Computed values

[r2SCAN+rVV10] Sn4AsTeSe2 in P2/m: ρλ product along the least favorable axis = 27.1 ×10⁻¹⁶ Ω m²